DFT results

According to PBEsol, randomly distributed La_Al substitutional defects in Al2La [Fd-3m] (Al-site fraction 9%, overall site fraction 5.9/100) (remark: from only two cells) has a typical La–La nearest-neighbor distance of 3.39 Å, a typical nearest-neighbor distance from La to Al of 3.28 Å and a typical Al–Al nearest-neighbor distance of 2.76 Å.